Q: What does PBEsol give for a (100)-oriented surface of strontium gold phosphide (SrAuP) (Immm, orthorhombic) (d_slab = 6.4 Å)?
A: The average DOS within approximately ±0.2 eV of the Fermi level is 0.326 states/eV per atom.

Q: What does r2SCAN give for LaRuSn3 intermetallic (I4mm, tetragonal)?
A: The average DOS within approximately ±0.2 eV of the Fermi level is 0.405 states/eV per atom.

Q: What does HSE06 give for lanthanum zinc germanide (LaZnGe2) (Cmcm, orthorhombic)?
A: The average DOS within approximately ±0.2 eV of the Fermi level is 0.277 states/eV per atom.

Task: estimate the HSE06 result for the (110) surface of VNiGe (P21/m) (11.3 Å film).
Answer: average DOS within approximately ±0.2 eV of the Fermi level 0.480 states/eV per atom

Q: What does r2SCAN+rVV10 give for Sr2Pd2Al (Fdd2)?
A: The average DOS within approximately ±0.2 eV of the Fermi level is 0.512 states/eV per atom.

Task: estimate the HSE06 result for a (11-20)-oriented surface of RuCo2Ni intermetallic (P-6m2, hexagonal) (d_slab = 3.8 Å) (remark: doubtful: the cells may be in different spin or electronic states, so their differences needn't come from the stated change).
Answer: average DOS within approximately ±0.2 eV of the Fermi level 0.288 states/eV per atom and spin polarisation of the electronic states near the Fermi level -26.78 %

Q: What does HSE06 give for a (010)-oriented surface of CoGa2Al6 intermetallic (Immm, orthorhombic) (d_slab = 11.9 Å)?
A: The average DOS within approximately ±0.2 eV of the Fermi level is 0.314 states/eV per atom.

Task: estimate the HSE12s result for a (010)-oriented surface of Ba2Au6AgZn intermetallic (C2/m, monoclinic) (d_slab = 6.9 Å) (remark: doubtful).
Answer: average DOS within approximately ±0.2 eV of the Fermi level 0.274 states/eV per atom

Q: What does LDA give for AuAsTe (Cm)?
A: The average DOS within approximately ±0.2 eV of the Fermi level is 0.313 states/eV per atom and the ⟨vF⟩ is 7.141 10⁵ m/s.

Task: estimate the PBEsol result for TiVCrMn intermetallic (F-43m, cubic).
Answer: average DOS within approximately ±0.2 eV of the Fermi level 1.053 states/eV per atom and ⟨vF⟩ 3.999 10⁵ m/s

Q: What does r2SCAN give for a (110)-oriented surface of AuSn intermetallic (P4/mmm, tetragonal) (d_slab = 4.9 Å) (remark: doubtful)?
A: The average DOS within approximately ±0.2 eV of the Fermi level is 0.507 states/eV per atom.

Task: estimate the r2SCAN+D3(BJ)+SOC result for molybdenum ruthenium germanide (MoRuGe) (P-6m2, hexagonal).
Answer: average DOS within approximately ±0.2 eV of the Fermi level 0.363 states/eV per atom and ⟨vF⟩ 5.308 10⁵ m/s

Q: What does N12 give for a (101) film of Ta3WRu2 (about 9 Å thick ({310} on the underlying cubic axes))?
A: The average DOS within approximately ±0.2 eV of the Fermi level is 0.878 states/eV per atom.

Q: What does PBEsol give for the (11-20) surface of Hf3VAl2C2 (P3m1) (4.7 Å film)?
A: The average DOS within approximately ±0.2 eV of the Fermi level is 0.739 states/eV per atom.

Q: What does r2SCAN give for the (110) surface of Pt5Al (P4/mmm) (7.9 Å film) (remark: doubtful)?
A: The average DOS within approximately ±0.2 eV of the Fermi level is 0.884 states/eV per atom.

Task: estimate the PBEsol result for Fr3Bi intermetallic (Fm-3m, cubic) (remark: doubtful).
Answer: average DOS within approximately ±0.2 eV of the Fermi level 0.312 states/eV per atom